First-principles data

HSE06 predicts that Sc4LiCu (Cmmm) has a lowest optical phonon at the zone centre (negative if imaginary) of 105.9 cm⁻¹.